Computed values

| formula | space group | method | result |
|---|---|---|---|
| orthorhombic Br8 F1 Pa2 | Immm, No. 71 | HSE06 hybrid DFT | computed band-gap energy 0.50 eV |
| CsSrYBr6 | P-31c | r²SCAN+rVV10 | shortest Y–Br bond length 2.80 Å; shortest Sr–Br bond length 3.03 Å; shortest Cs–Br bond length 3.55 Å |